{"compound": "InGaZnO4 (amorphous, low density, 4.75 g/cm³)", "system": "O atom (neighbours Ga at 1.80 Å (which has 4 O), Ga at 1.92 Å (4 O), In at 2.24 Å (4 O); 1.96 Å from the defect) at an O vacancy (charge +1; the missing O was bonded to 1 In and 2 Ga; nearest metals In at 1.7 Å, Ga at 1.8 Å, Ga at 2.3 Å, Ga at 3.2 Å and Ga at 3.6 Å)", "method": "LAK on r²SCAN geometries", "remark": "not checked against measurements; a learned potential made the glass; this form is never the stable one in HSE06", "Fermi contact coupling A_iso of ¹⁷O [MHz]": -53.4, "oxygen-17 principal hyperfine parameter A of smallest magnitude [MHz]": -45.1, "¹⁷O hyperfine tensor eigenvalue of second-largest magnitude [MHz]": -45.9, "¹⁷O hyperfine tensor eigenvalue of greatest magnitude [MHz]": -69.2}
{"compound": "amorphous In-Ga-Zn oxide (In:Ga:Zn = 1:3:2)", "system": "O atom (neighbours Ga at 1.78 Å (which has 3 O), Ga at 1.90 Å (5 O), In at 2.35 Å (5 O); 3.76 Å from the defect) at an O vacancy holding one H (charge 0; as H on metal; the missing O was bonded to 1 In, 1 Ga and 1 Zn; nearest metals Zn at 1.9 Å, In at 2.2 Å, Ga at 2.9 Å, Zn at 3.3 Å and Zn at 3.7 Å)", "method": "LAK on r²SCAN geometries", "remark": "not checked against measurements; a learned potential made the glass; this form is never the stable one in HSE06", "Fermi contact coupling A_iso of ¹⁷O [MHz]": -19.7, "oxygen-17 principal hyperfine parameter A of smallest magnitude [MHz]": -9.2, "¹⁷O hyperfine tensor eigenvalue of second-largest magnitude [MHz]": -9.4, "¹⁷O hyperfine tensor eigenvalue of greatest magnitude [MHz]": -40.6}
{"compound": "a-InGaZnO (In:Ga:Zn = 2:1:2)", "system": "O atom (neighbours Ga at 1.86 Å (which has 3 O), Zn at 2.12 Å (5 O), In at 2.20 Å (5 O), In at 2.20 Å (6 O); 2.69 Å from the defect) at an O vacancy (charge +1; the missing O was bonded to 2 Ga and 1 Zn; nearest metals Ga at 1.6 Å, Ga at 1.9 Å, Zn at 2.1 Å, Zn at 3.0 Å and In at 3.2 Å)", "method": "HSE06 on r²SCAN geometries", "remark": "not checked against measurements; a learned potential made the glass; this form is never the stable one in HSE06", "Fermi contact coupling A_iso of ¹⁷O [MHz]": -43.9, "oxygen-17 principal hyperfine parameter A of smallest magnitude [MHz]": -34.9, "¹⁷O hyperfine tensor eigenvalue of second-largest magnitude [MHz]": -35.3, "¹⁷O hyperfine tensor eigenvalue of greatest magnitude [MHz]": -61.4}
{"compound": "a-InGaZnO (In:Ga:Zn = 2:1:1)", "system": "O atom (neighbours Zn at 1.96 Å (which has 5 O), Zn at 1.96 Å (4 O), In at 2.18 Å (6 O), In at 2.33 Å (5 O); 2.32 Å from the defect) at interstitial H (charge 0; as H on metal; nearest metals Zn at 1.7 Å, In at 2.1 Å, Zn at 2.6 Å, In at 2.8 Å and In at 3.0 Å)", "method": "LAK on r²SCAN geometries", "remark": "a learned potential made the glass; the structure isn't a minimum in HSE06; this form is never the stable one in HSE06", "Fermi contact coupling A_iso of ¹⁷O [MHz]": -35.2, "oxygen-17 principal hyperfine parameter A of smallest magnitude [MHz]": -10.3, "¹⁷O hyperfine tensor eigenvalue of second-largest magnitude [MHz]": -10.4, "¹⁷O hyperfine tensor eigenvalue of greatest magnitude [MHz]": -84.8}
{"compound": "amorphous indium gallium oxide with an atomic In:Ga ratio of 1:5", "system": "O atom (neighbours Ga at 1.87 Å (which has 4 O), Ga at 1.87 Å (4 O), Ga at 1.92 Å (3 O); 3.24 Å from the defect) at an O vacancy (charge +1; the missing O was bonded to 3 Ga; nearest metals Ga at 1.7 Å, Ga at 2.7 Å, Ga at 2.7 Å, Ga at 3.2 Å and Ga at 3.3 Å)", "method": "HSE06 on r²SCAN geometries", "remark": "not checked against measurements; a learned potential made the glass; this form is never the stable one in HSE06", "Fermi contact coupling A_iso of ¹⁷O [MHz]": -69.6, "oxygen-17 principal hyperfine parameter A of smallest magnitude [MHz]": -61.2, "¹⁷O hyperfine tensor eigenvalue of second-largest magnitude [MHz]": -61.3, "¹⁷O hyperfine tensor eigenvalue of greatest magnitude [MHz]": -86.2}
{"compound": "a-InGaZnO (In:Ga:Zn = 1:3:6)", "system": "O atom (neighbours Ga at 1.87 Å (which has 3 O), Zn at 1.99 Å (4 O), Zn at 2.07 Å (4 O), In at 2.50 Å (6 O); 1.61 Å from the defect) at an O vacancy (charge +1; the missing O was bonded to 2 Ga and 1 Zn; nearest metals Ga at 1.1 Å, Ga at 2.1 Å, Zn at 2.4 Å, Zn at 3.1 Å and Zn at 3.6 Å)", "method": "LAK on r²SCAN geometries", "remark": "not checked against measurements; a learned potential made the glass; this form is never the stable one in HSE06", "Fermi contact coupling A_iso of ¹⁷O [MHz]": -41.3, "oxygen-17 principal hyperfine parameter A of smallest magnitude [MHz]": -25.4, "¹⁷O hyperfine tensor eigenvalue of second-largest magnitude [MHz]": -25.7, "¹⁷O hyperfine tensor eigenvalue of greatest magnitude [MHz]": -72.7}
{"compound": "amorphous indium zinc oxide with an atomic In:Zn ratio of 1:3", "system": "O atom (neighbours Zn at 1.90 Å (which has 3 O), Zn at 2.08 Å (4 O), Zn at 2.14 Å (4 O), In at 2.21 Å (5 O); 2.59 Å from the defect) at an O vacancy holding two H (charge +1; as two H on metals; the missing O was bonded to 2 In and 2 Zn; nearest metals Zn at 1.8 Å, Zn at 2.4 Å, In at 2.5 Å, In at 2.6 Å and Zn at 2.7 Å)", "method": "LAK on r²SCAN geometries", "remark": "a learned potential made the glass; the structure isn't a minimum in HSE06; this form is never the stable one in HSE06", "Fermi contact coupling A_iso of ¹⁷O [MHz]": -12.9, "oxygen-17 principal hyperfine parameter A of smallest magnitude [MHz]": 0.1, "¹⁷O hyperfine tensor eigenvalue of second-largest magnitude [MHz]": -0.4, "¹⁷O hyperfine tensor eigenvalue of greatest magnitude [MHz]": -38.5}
{"compound": "a-InGaZnO (In:Ga:Zn = 1:1:2)", "system": "O atom (neighbours Zn at 1.87 Å (which has 3 O), Zn at 1.97 Å (4 O), In at 2.05 Å (6 O); 4.19 Å from the defect) at an O vacancy holding one H (charge 0; as H on metal; the missing O was bonded to 1 Ga and 2 Zn; nearest metals Ga at 1.8 Å, Zn at 2.1 Å, Zn at 2.7 Å, Zn at 2.8 Å and Zn at 3.7 Å)", "method": "LAK on r²SCAN geometries", "remark": "not checked against measurements; a learned potential made the glass; it may ionize in a larger cell; this form is never the stable one in HSE06", "Fermi contact coupling A_iso of ¹⁷O [MHz]": -61.8, "oxygen-17 principal hyperfine parameter A of smallest magnitude [MHz]": -51.0, "¹⁷O hyperfine tensor eigenvalue of second-largest magnitude [MHz]": -51.2, "¹⁷O hyperfine tensor eigenvalue of greatest magnitude [MHz]": -83.1}
{"compound": "amorphous In-Ga-Zn oxide (In:Ga:Zn = 4:2:3)", "system": "O atom (neighbours Ga at 1.84 Å (which has 3 O), Zn at 1.97 Å (4 O), In at 2.11 Å (5 O), In at 2.63 Å (6 O); 2.82 Å from the defect) at an O vacancy (charge +1; the missing O was bonded to 1 In, 1 Ga and 1 Zn; nearest metals Ga at 1.7 Å, In at 2.0 Å, Zn at 2.3 Å, In at 3.2 Å and Zn at 3.4 Å)", "method": "r²SCAN", "remark": "not checked against measurements; a learned potential made the glass; this form is never the stable one in HSE06", "Fermi contact coupling A_iso of ¹⁷O [MHz]": -19.6, "oxygen-17 principal hyperfine parameter A of smallest magnitude [MHz]": -8.9, "¹⁷O hyperfine tensor eigenvalue of second-largest magnitude [MHz]": -9.2, "¹⁷O hyperfine tensor eigenvalue of greatest magnitude [MHz]": -40.6}
{"compound": "amorphous indium zinc oxide with an atomic In:Zn ratio of 1:1", "system": "O atom (neighbours Zn at 1.96 Å (which has 4 O), Zn at 2.09 Å (4 O), In at 2.20 Å (6 O), In at 2.40 Å (6 O); H at 2.23 Å; 2.23 Å from the defect) at interstitial H (charge 0; as H on metal; nearest metals Zn at 1.7 Å, Zn at 1.9 Å, Zn at 2.5 Å, Zn at 3.1 Å and Zn at 3.1 Å)", "method": "r²SCAN", "remark": "a learned potential made the glass; the structure isn't a minimum in HSE06; this form is never the stable one in HSE06", "Fermi contact coupling A_iso of ¹⁷O [MHz]": -52.3, "oxygen-17 principal hyperfine parameter A of smallest magnitude [MHz]": -31.1, "¹⁷O hyperfine tensor eigenvalue of second-largest magnitude [MHz]": -31.4, "¹⁷O hyperfine tensor eigenvalue of greatest magnitude [MHz]": -94.5}
{"compound": "amorphous indium gallium oxide with an atomic In:Ga ratio of 2:1", "system": "O atom (neighbours Ga at 1.86 Å (which has 4 O), In at 2.14 Å (5 O), In at 2.24 Å (7 O), In at 2.26 Å (4 O); 2.97 Å from the defect) at an O vacancy (charge +1; the missing O was bonded to 2 In and 1 Ga; nearest metals In at 1.8 Å, In at 2.1 Å, Ga at 2.6 Å, Ga at 3.2 Å and Ga at 3.4 Å)", "method": "LAK on r²SCAN geometries", "remark": "not checked against measurements; a learned potential made the glass; this form is never the stable one in HSE06", "Fermi contact coupling A_iso of ¹⁷O [MHz]": -45.5, "oxygen-17 principal hyperfine parameter A of smallest magnitude [MHz]": -37.9, "¹⁷O hyperfine tensor eigenvalue of second-largest magnitude [MHz]": -38.2, "¹⁷O hyperfine tensor eigenvalue of greatest magnitude [MHz]": -60.2}
{"compound": "amorphous indium zinc oxide with an atomic In:Zn ratio of 1:5", "system": "O atom (neighbours Zn at 1.90 Å (which has 4 O), Zn at 1.93 Å (4 O), Zn at 2.05 Å (4 O), In at 2.30 Å (5 O); 2.5 Å from the defect) at interstitial H (charge 0; as H on metal; nearest metals Zn at 1.8 Å, In at 2.0 Å, Zn at 2.8 Å, Zn at 2.9 Å and Zn at 3.0 Å)", "method": "r²SCAN", "remark": "a learned potential made the glass; the structure isn't a minimum in HSE06; this form is never the stable one in HSE06", "Fermi contact coupling A_iso of ¹⁷O [MHz]": -27.5, "oxygen-17 principal hyperfine parameter A of smallest magnitude [MHz]": -14.6, "¹⁷O hyperfine tensor eigenvalue of second-largest magnitude [MHz]": -14.7, "¹⁷O hyperfine tensor eigenvalue of greatest magnitude [MHz]": -53.2}
{"compound": "amorphous gallium zinc oxide with an atomic Ga:Zn ratio of 5:1", "system": "O atom (neighbours Ga at 1.84 Å (which has 4 O), Ga at 1.87 Å (5 O), Ga at 1.94 Å (3 O); 2.93 Å from the defect) at an O vacancy (charge +1; the missing O was bonded to 3 Ga; nearest metals Ga at 1.6 Å, Ga at 2.0 Å, Ga at 2.1 Å, Zn at 3.1 Å and Ga at 3.1 Å)", "method": "HSE06 on r²SCAN geometries", "remark": "not checked against measurements; a learned potential made the glass; this form is never the stable one in HSE06", "Fermi contact coupling A_iso of ¹⁷O [MHz]": -83.0, "oxygen-17 principal hyperfine parameter A of smallest magnitude [MHz]": -74.0, "¹⁷O hyperfine tensor eigenvalue of second-largest magnitude [MHz]": -75.0, "¹⁷O hyperfine tensor eigenvalue of greatest magnitude [MHz]": -100}
{"compound": "a-InGaZnO (In:Ga:Zn = 3:1:1)", "system": "O atom (neighbours In at 2.09 Å (which has 5 O), In at 2.19 Å (6 O), In at 2.27 Å (5 O), In at 2.27 Å (5 O); 2.54 Å from the defect) at an O vacancy (charge +1; the missing O was bonded to 3 In and 1 Zn; nearest metals In at 2.1 Å, In at 2.3 Å, Zn at 2.6 Å, In at 2.7 Å and Zn at 2.9 Å)", "method": "r²SCAN", "remark": "not checked against measurements; a learned potential made the glass; it may ionize in a larger cell; this form is never the stable one in HSE06", "Fermi contact coupling A_iso of ¹⁷O [MHz]": -54.2, "oxygen-17 principal hyperfine parameter A of smallest magnitude [MHz]": -49.8, "¹⁷O hyperfine tensor eigenvalue of second-largest magnitude [MHz]": -50.5, "¹⁷O hyperfine tensor eigenvalue of greatest magnitude [MHz]": -62.2}
{"compound": "amorphous In-Ga oxide (In:Ga = 1:1)", "system": "O atom (neighbours Ga at 1.80 Å (which has 5 O), Ga at 1.86 Å (4 O), In at 2.07 Å (4 O); 3.74 Å from the defect) at an O vacancy holding one H (charge 0; as H on metal; the missing O was bonded to 3 In; nearest metals In at 1.9 Å, In at 2.1 Å, Ga at 3.2 Å, In at 3.3 Å and In at 3.5 Å)", "method": "r²SCAN", "remark": "not checked against measurements; a learned potential made the glass; it may ionize in a larger cell; this form is never the stable one in HSE06", "Fermi contact coupling A_iso of ¹⁷O [MHz]": -57.6, "oxygen-17 principal hyperfine parameter A of smallest magnitude [MHz]": -47.1, "¹⁷O hyperfine tensor eigenvalue of second-largest magnitude [MHz]": -47.3, "¹⁷O hyperfine tensor eigenvalue of greatest magnitude [MHz]": -78.3}
{"compound": "amorphous In2O3", "system": "O atom (neighbours In at 2.10 Å (which has 4 O), In at 2.14 Å (6 O), In at 2.17 Å (5 O), In at 2.52 Å (6 O); 2.51 Å from the defect) at an O vacancy holding one H (charge 0; as H on metal; the missing O was bonded to 3 In; nearest metals In at 1.6 Å, In at 2.1 Å, In at 2.4 Å, In at 3.1 Å and In at 3.8 Å)", "method": "LAK on r²SCAN geometries", "remark": "not checked against measurements; a learned potential made the glass; this form is never the stable one in HSE06", "Fermi contact coupling A_iso of ¹⁷O [MHz]": -64.9, "oxygen-17 principal hyperfine parameter A of smallest magnitude [MHz]": -54.1, "¹⁷O hyperfine tensor eigenvalue of second-largest magnitude [MHz]": -54.6, "¹⁷O hyperfine tensor eigenvalue of greatest magnitude [MHz]": -86.0}